Computed values

[r²SCAN] GaAlAs2 (space group P-4m2) in which Zn replaces 3.12% of the Al atoms (3.4×10²⁰ cm⁻³), ordered alloy, periodic array of neutral dopants, at the undoped r2SCAN lattice, no spin-orbit coupling (remark: not checked against measurements): E_VBM − EF of the pure host at equal hole concentration with a homogeneous compensating background charge = 0.121 eV
[PBEsol] polar orthorhombic (Pca2_1) HfO2, Al on 3.12% of cation sites, Y on 3.12% of cation sites, compensating O vacancies on 1.56% of O sites, stress-free, one quasi-random Hf30AlYO63 cell, uniform polarization reversal with oxygen crossing the cation planes, through Pbcm (remark: the same calculation in r2SCAN+rVV10 missed its lab check; real films switch at far lower fields): intrinsic coercive field from the maximum slope of the switching path, forward = 16.1 MV/cm, intrinsic coercive field from max. dE/dP along the path, backward switching = 15.8 MV/cm
[r²SCAN ΔSCF on r²SCAN+rVV10 geometries] pristine tungsten (110) substrate, C atom (in C4H10AlO; bonded to 3 H and Al) of the adsorbed product of the step AlMe2(OiPr) → AlMe(OiPr)* + Me*, coverage 0.88 per nm² (remark: not checked against measurements; the product may have lower forms; a charge-transfer final state, so the main line may lie higher): C 1s core-level shift vs. C bonded to 3 H and Al in gaseous AlMe2(OiPr) (adsorbate-free surface work function added) = -1.11 eV, final-state (screening) part of the C 1s shift (relative to C bonded to 3 H and Al in gaseous AlMe2(OiPr), after adding the adsorbate-free surface's work function) = -2.04 eV
[HSE06-D3(BJ)//r²SCAN+rVV10] Ge(111) with one Br bonded to every outermost Ge atom, etch step (*Ge)2GeBr2 + HF(g) → (*Ge)GeBr2F + *GeH (HF breaking the Ge-Ge back bond; once the site has reacted with 1 Br2), 1.25 nm² cell (remark: not checked against measurements; an adsorbed atom starts beneath the surface; includes the strain of a crowded layer; its electronic state is in doubt): reaction energy ΔE = E(product) − E(separated reactants), most favorable site found = -0.35 eV
[r²SCAN with semicore states] amorphous In2O3, O atom (bonded to 4 In at 2.09 to 2.31 Å), defect-free, quenched sample 7 (remark: such values missed their lab check; a learned potential made the glass): ¹⁷O quadrupolar coupling constant C_Q = 3.05 MHz
[transition-state theory with Eckart tunneling on PBE0-D3(BJ)//ωB97X-D3(BJ)] gas-phase protolysis TiCpCl3 + HI → TiCpCl2I + HCl (remark: the same calculation in ωB97M-V missed its lab check on rates): base-10 logarithm of the limiting high-pressure rate constant k∞ in cm³ molecule⁻¹ s⁻¹ at 100 °C = -22.1, base-10 logarithm of the limiting high-pressure rate constant k∞ in cm³ molecule⁻¹ s⁻¹ at 200 °C = -20.4, base-10 logarithm of the limiting high-pressure rate constant k∞ in cm³ molecule⁻¹ s⁻¹ at 300 °C = -19.3, base-10 logarithm of the limiting high-pressure rate constant k∞ in cm³ molecule⁻¹ s⁻¹ at 400 °C = -18.5
[DD-PBE0 on HSE06 geometries] InGaZnO4 [P2/m], Os on Ga's site, Ga and Zn ordered in rows, charge 0, spin 3/2, about Cs symmetry, nucleus: Ga with 5 O at 1.92 to 2.00 Å, 3.19 Å from the atom with the most spin (remark: the isotropic part lacks core polarization): ⁶⁹Ga isotropic hyperfine coupling = -17.5 MHz, dipolar hyperfine coupling T(⁶⁹Ga) (A∥ = A_iso + 2T) = 0.33 MHz
[rev-vdW-DF2] β-Si3N4(0001) with 6.0 NH2/nm² and 6.0 NH/nm², band of the N-H stretch of hydrogen-bonded NH bonded to two Si (the lower in wavenumber of 2 such; one mode per cell) at the reacting site before the step N-H* + N-Hf(NH2)3* → (N)2Hf(NH2)2* + NH3 (earlier: HfCl4 binds at N-H and loses Cl as HCl, then NH3 replaces the grafted group's Cl with NH2, releasing HCl (three times)), 1.5 nm² cell: average length of the bonds undergoing the stretching vibration = 1.045 angstrom
[transition-state theory on rev-vdW-DF2//r²SCAN+rVV10] amorphous GaF3, ligand transfer F* + Hacac → acac* + HF, which hands acac to a top Ga atom (originally bonded to 5 F), 1.39 nm² cell (remark: r2SCAN+rVV10 missed its lab check on barriers; a lower path may exist; one site of one small amorphous model; the products lie above the transition state): log10 of the kinetic constant in s⁻¹ for the adsorbed molecule passing over the barrier at 150 °C = 3.1, log10 of the kinetic constant in s⁻¹ for the adsorbed molecule passing over the barrier at 250 °C = 4.9, log10 of the kinetic constant in s⁻¹ for the adsorbed molecule passing over the barrier at 350 °C = 6.2
[r²SCAN on r²SCAN+rVV10 geometries] a-CaMgSi2O6, reaction Si-O + NH3 → Si-NH2 + H-O of one molecule with one Si-O bond, at one 1.68 Å bond picked as typical, with the attacked Si bonded to 4 O, and the leaving O to 2 Si and 1 Ca at angles of 89° and 124° to the bond (remark: barely checked against measurements; a learned potential made the glass; other bonds change too; probably about 0.2 eV too low, to judge by coupled cluster on molecules; the search is unsure in glasses with a metal; the highest of 2 saddles; includes a lasting rearrangement of the glass): reaction barrier measured from the free molecule and the empty glass = 2.31 eV
[PBEsol ΔSCF on r²SCAN+rVV10 geometries] hydroxylated monoclinic HfO2(-111), with 2.3 terminal OH and 2.3 bridging OH per nm², C atom (in C3H8AlO2; bonded to H, O and 2 C) of the adsorbed product of the step O-AlMe(OiPr)* + H2O → O-Al(OH)(OiPr)* + CH4 (earlier: AlMe2(OiPr) monomer binds at O-H and loses Me as CH4), coverage 0.76 per nm² (remark: not checked against measurements; the product may have lower forms): ΔEB(C 1s) relative to C bound to H, O and 2 C in the free Me2Al(OiPr) molecule = -0.36 eV
[HSE06 ΔSCF on r²SCAN+rVV10 geometries] hydroxylated monoclinic ZrO2(-111) surface (4.5 bridging OH/nm²), Cl atom (bonded to Zr of the surface; one of 2 alike) of reacted PCl3 (split into ClP (on O) and 2 × Cl (on Zr)), coverage 0.75 per nm² (remark: not checked against measurements; other products may be lower): Cl 2p3/2 binding energy shift relative to Cl bonded to P in gas-phase PCl3 = -4.31 eV